{"compound": "cubic W", "space_group": "Pm3̄n", "system": "interstitial helium (Heᵢ), a further low-energy defect structure, 4 W adjacent to the He atom, which lies 1.79 Å from the closest ideal W site", "method": "r²SCAN+rVV10 on rescaled r²SCAN geometries", "remark": "not checked against measurements", "E − E_ref (no ZPE, ref. = most stable site in r2SCAN, with He adjacent to 4 W) [eV]": 0.08}